DFT results

We ran GGA-PBEsol on the neutral point defect v_Ge (next to 1 Pd and 3 Pt) in rhombohedral PtPdGe4 (R-3m) (24-atom cell, from the pure elements) and found that its formation energy is 0.77 eV. We ran GGA-PBEsol on the point defect Ru_Si in orthorhombic Mg2SiO4 (Cmc2_1) (1 in 6) (remark: doubtful: two programs disagree under PBEsol) and found that its largest spin moment on one atom is 1.120 μB.